PBEsol gives a neutral Pt interstitial in Pt2BiSb [P-6m2] (32-atom cell) a density of states within about 0.4 eV of the Fermi level of 0.497 states/eV per atom. HSE06 predicts that the (010) surface of TaNbNi2Al4 [Cm] (3.8 Å film) has a density of states within about 0.2 eV of the Fermi level of 0.458 states/eV per atom. evGW0@r²SCAN predicts that SrMg5TeSe5 [#1] has a calculated band gap of 3.13 eV. HSE06 gives Mg4SiGeO8 [#216] a hole mass (harmonic mean over directions) of 2.002 m_e and an energy of mixing from Mg2SiO4 and Mg2GeO4 in the Fd-3m structure of 4.396 meV/atom. mTASK predicts that the (10-10) surface plane of Mg3RhAg2 [#164] (11.8 Å film) has a work function of 3.16 eV. TASK gives Sc2PBi [R-3m] a density of states within about 0.4 eV of the Fermi level of 0.258 states/eV per atom. PBEsol predicts that the (010) surface plane of VWAsP [#31] (5.7 Å film) has a density of states within about 0.2 eV of the Fermi level of 0.835 states/eV per atom. SevenNet-l3i5 (machine-learned potential) gives the (100) surface of RbCuF3 [I4/mcm] (8.8 Å film) a surface energy of 0.22 J/m². PBEsol gives the (010) surface of Ga2AlB2P5 [Cm] (3.5 Å film) an electron affinity of 4.05 eV. PET-OMAD-S (machine-learned potential) predicts that a neutral Au vacancy in CaAu2Si2 [I4/mmm] (25-atom cell, from the pure elements) has a formation energy of 1.01 eV. MACE-MPA-0 (machine-learned potential) predicts that Pd3CuZn [#63] has a formation energy of -0.32 eV per atom. PET-MAD-S 1.6 (machine-learned potential) predicts that the (010) surface plane of RaMg2S3 [#71] (5.2 Å film) has a surface energy of 0.47 J/m². LDA gives Be substituting for Ga (site 7 of 7) in Ga7P2As3Sb2 [P1] (1 in 14) a calculated gap between filled and empty levels of 0.000 eV. LDA gives the (010) surface plane of SrH2PbO2Br2 [#8] (10.1 Å film) (remark: doubtful: it includes the strain energy of another functional's geometry) a surface energy of 0.52 J/m². r2SCAN predicts that the point defect Pb_Sb (site 2 of 3) in Ba2YPd3Sb4 [#21] (1 in 12) has a lattice constant a of 6.708 Å, a lattice constant b of 6.714 Å, a lattice constant c of 11.89 Å, a mean distance from the doped site to its 4 nearest neighbours of 2.814 Å and a change in volume per atom of 0.416 %. r²SCAN+rVV10 gives the (100) surface of WCr5 [C2/m] (8.6 Å film) a work function of 4.36 eV. MACE-MPA-0 (machine-learned potential) predicts that Nb3AsP2 [Fdd2] (remark: without LO-TO splitting) has a highest zone-center phonon of 296 cm⁻¹. HSE12s predicts that the (100) surface plane of LiCaBi [#62] (11.5 Å film) has a calculated band gap of 0.88 eV. HSE06 gives the (100) surface plane of CaNi2Ga2 [#129] (6.2 Å film) (remark: doubtful: it includes the strain energy of another functional's geometry) a surface energy of 1.14 J/m². PET-OMat-S (machine-learned potential) gives the point defect N_C in Fe2CoGaC [#10] (1 in 6) a substitution energy of -0.49 eV. PBEsol gives Mg2Pb2SnS5 [R3m] a volume of 22.0 Å³ per atom. PBEsol gives the point defect Pd_Pt (site 2 of 3) in Pt5Cu3 [#166] (5% Pd) a density of states within about 0.4 eV of the Fermi level of 0.753 states/eV per atom. r2SCAN predicts that TaWMo2C4 [P3m1] has a formation energy of -0.24 eV per atom. PBEsol gives V3Mo5N8 [P-6m2] a density of states within about 0.4 eV of the Fermi level of 0.424 states/eV per atom.